First-principles data

Task: estimate the DFT (PBEsol) result for a (0001) surface slab of Pt<sub>2</sub>Ni (approximately 13 Å thick, {111} in cubic notation).
Answer: work function 5.53 eV

Q: What does DFT (PBE) give for a neutral Se vacancy (4-fold site) in GaNb4Se8 (F-43m) (26-atom cell, from the pure elements) (remark: doubtful: it includes the strain energy of another functional's geometry)?
A: The defect formation energy is 2.32 eV.

Q: What does HSE06@PBE give for trigonal Cd<sub>3</sub>SeTe<sub>2</sub> (11-20) (P3m1, no. 156) (t<sub>film</sub> = 6.9 Å)?
A: The ionization potential is 5.88 eV.

Task: estimate the r2SCAN meta-GGA result for GeSb2Se2Te2 (R3m) (remark: doubtful).
Answer: mean electron mass 0.18 electron masses